We ran r2SCAN+rVV10//rev-vdW-DF2 on the reaction cyclo[C(CHC)CH(O)CHCHCHCH]* → cyclo[C(CHC)CH(O)CCHCHCH]* + H* on Ru(10-15) (remark: the same calculation in rev-vdW-DF2 missed its lab check) and found that its E_TS − E_IS, with the adsorbed reactant as initial state is 1.54 eV.